Calculated properties

Within PBE, TmAu$_3$ [Cmcm, #63] is found to have an E$_{form}$ of -0.71 eV atom⁻¹.
Within r2SCAN+rVV10, ZrO$_2$ [P4$_2$/nmc, #137] is found to have an E$_{form}$ of -3.78 eV atom⁻¹. Measurements on ZrO2 (baddeleyite, P21/c) find a formation enthalpy of -3.7915 eV/atom (298.15 K).
Within r2SCAN+U, NaMnFeF$_7$ [C2/c, #15] is found to have an E$_{form}$ of -2.77 eV atom⁻¹.
Within PBE, WMo$_4$B$_3$ [I4/mcm, #140] is found to have an E$_{form}$ of -0.34 eV atom⁻¹.
Within r2SCAN, Hf$_2$SiTe$_2$ [R$\bar{3}$m, #166] is found to have an E$_{form}$ of -0.83 eV atom⁻¹.
Cs$_4$Ag$_2$F$_{11}$ [P4mm, #99] was studied in r2SCAN, where its E$_{form}$ equals -2.07 eV atom⁻¹.
Within r2SCAN, Ba$_{10}$O [P$\bar{4}$, #81] (NM calculation) is found to have an E$_{form}$ of -0.46 eV atom⁻¹.
Y6Co2B [Immm] was studied in PBEsol, where its E$_{form}$ equals -0.09 eV atom⁻¹.
Within r2SCAN, Na$_3$InV$_2$O$_8$ [C2/m, #12] is found to have an E$_{form}$ of -2.37 eV atom⁻¹.
AgTiF$_6$ [P2$_1$/c, #14] was studied in r2SCAN+U, where its E$_{form}$ equals -2.68 eV atom⁻¹.
AlTa3O8 [Cmmm] was studied in r2SCAN, where its E$_{form}$ equals -3.01 eV atom⁻¹.
LuYFe$_3$Co [R$\bar{3}$m, #166] was studied in r2SCAN, where its E$_{form}$ equals -0.10 eV atom⁻¹.
Within r2SCAN, Li$_4$Al$_3$Hf$_3$O$_{12}$Cl [P$\bar{4}$3n, #218] is found to have an E$_{form}$ of -3.00 eV atom⁻¹.
Within r2SCAN, Cu$_2$In$_2$TiS$_4$ [P4$_2$/mcm, #132] is found to have an E$_{form}$ of -0.73 eV atom⁻¹.
Within r2SCAN+rVV10, CuNi$_2$Cl$_6$ [C2/m, #12] is found to have an E$_{form}$ of -1.00 eV atom⁻¹.
Within r2SCAN, Li$_{3}$RbGeO$_{4}$ [P-1, triclinic] is found to have an E$_{form}$ of -2.02 eV atom⁻¹.
Within HSEsol, Mg$_3$CdS$_4$ [I$\bar{4}$2m, #121] is found to have an E$_{form}$ of -1.37 eV atom⁻¹.
BaPb2Bi [R-3m] was studied in r2SCAN, where its E$_{form}$ equals -0.53 eV atom⁻¹.
LiFe$_2$WO$_6$ [Fdd2, #43] was studied in r2SCAN+U, where its E$_{form}$ equals -1.92 eV atom⁻¹.
NaGaCr$_2$O$_8$ [C2/m, #12] was studied in r2SCAN, where its E$_{form}$ equals -1.93 eV atom⁻¹.
Hf$_2$NbN$_2$ [I4/mmm, #139] was studied in r2SCAN, where its E$_{form}$ equals -1.47 eV atom⁻¹.
Within PBE, Co$_2$BeB$_2$ [Immm, #71] is found to have an E$_{form}$ of -0.38 eV atom⁻¹.
OsBeSi [Fdd2, #43] was studied in r2SCAN, where its E$_{form}$ equals -0.52 eV atom⁻¹.
Within r2SCAN, LaGdAl2O6 [Pmn21] is found to have an E$_{form}$ of -3.58 eV atom⁻¹.
Ba$_2$CrF$_6$ [P$\bar{1}$, #2] was studied in PBEsol, where its E$_{form}$ equals -3.29 eV atom⁻¹.
Within r2SCAN, Hf9TiOs3Si [P63/mmc] is found to have an E$_{form}$ of -0.46 eV atom⁻¹.
Tm3O3ICl2 [R-3] was studied in PBE, where its E$_{form}$ equals -3.01 eV atom⁻¹.
La$_3$Pd$_2$Au$_2$Zn$_4$ [Immm, #71] was studied in r2SCAN, where its E$_{form}$ equals -0.72 eV atom⁻¹.
VO(OH) [P2$_1$/c, #14] was studied in r2SCAN+rVV10, where its E$_{form}$ equals -2.12 eV atom⁻¹.
Within r2SCAN+rVV10, GdTh2OsSb2 [P63/mmc] is found to have an E$_{form}$ of -0.72 eV atom⁻¹.
Within r2SCAN, UAu$_2$Bi$_6$ [R$\bar{3}$m, #166] is found to have an E$_{form}$ of -0.12 eV atom⁻¹.
ScTc$_2$As [Cmcm, #63] was studied in r2SCAN, where its E$_{form}$ equals -0.44 eV atom⁻¹.